Calculated properties

LaCa₂GeP (P4mm, tetragonal)
functional: SevenNet-0 (machine-learned potential)
remark: doubtful: it relaxed to a cell whose proportions differ from the given one's by over 8%
formation energy from the elements: -0.45 eV/atom

MoTiSi₂ (Pmm2, orthorhombic)
functional: r²SCAN
longest Mo bond length in the first coordination shell: 3.119 Å

Hf₂S₃Se (P3m1, trigonal)
functional: r2SCAN+rVV10
average volume per atom: 23.1 A^3/atom

NbTiO₄ (P2₁/c, monoclinic), on the lattice of AlNbO4
functional: GGA-PBE
remark: doubtful
density of states N(E) averaged over approximately EF ± 0.4 eV: 0.511 states/eV per atom
spin polarization near EF: 36.48 %

SbFeO₃ (P4mm, tetragonal)
functional: GGA-PBEsol
remark: not the ground state
magnetization M: 1.00 μB/atom

Nb₃ZrHf₂N₆ (P3m1, trigonal)
functional: GGA-PBE
calculated band gap: 0.00 eV

Ni₄CoSi₁₀ (I4/mmm, tetragonal), -3% uniaxial strain along [100], other dimensions held
functional: DFT-LDA
remark: doubtful
density of states N(E) averaged over approximately EF ± 0.4 eV: 0.227 states/eV per atom

VSe (P63/mmc)
functional: DFT-LDA
remark: doubtful: it includes the strain energy of another functional's geometry
formation energy from the elements: -0.47 eV/atom